First-principles data

Sc4IrAu2 (R-3m) was studied in DFT (r2SCAN), where its unscreened plasma energy of free electrons equals 3.03 eV, its least unscreened plasma energy over polarisations equals 2.98 eV, its lowest plasmon equals 12.20 eV, its plasmonic quality −ε1/ε2 at 633 nm equals 0.35, its sunlight absorbed by an opaque piece equals 46 % and its daylight through a 10 nm film equals 42 %.

Sc5Co4Ga (P4/mmm) was studied in DFT (r2SCAN), where its magnetic moment equals 0.0 μB per atom.

Cs2HgTl2Te2 (C2/m) was studied in r²SCAN+rVV10 shifted to the HSE06 gap, where its refractive index at 589 nm (at 8° from c) equals 3.22, its refractive index at 589 nm (along b) equals 3.51 and its refractive index at 589 nm (nearly perpendicular to the bc plane) equals 4.52.

Within DFT (r2SCAN), RbAlBP2O8(OH) (P21/c) is found to have a field gradient Vzz (Rb) of 3.19 ×10²¹ V/m², a field gradient's asymmetry (Rb) of 0.55, a quadrupole coupling size (Rb) of 10.3 MHz, a highest NQR line (Rb) of 5.39 MHz, a field gradient Vzz (Al) of -0.71 ×10²¹ V/m² and a field gradient's asymmetry (Al) of 0.86.

Li2Ni3TeO8 (C2/m) was studied in r²SCAN+U, where its energy above hull equals 2 meV/atom, its density equals 5.12 g/cm³ and its formation energy with spin-orbit coupling equals -1.432 eV/atom.

Tl2MnGeTe4 (I-42m) was studied in hybrid DFT (HSE06), where its calculated band gap equals 0.8 eV.

Ra2Os7O18 (P-1) was studied in DFT (r2SCAN), where its calculated band gap equals 0.0 eV.

Within DFT (r2SCAN), NbCoRhIn (F-43m) is found to have an absorption of a small sphere in water (400 to 700 nm) of 7.7 μm²/μm³ and an absorption of a small sphere in water (700 to 1350 nm) of 2.1 μm²/μm³.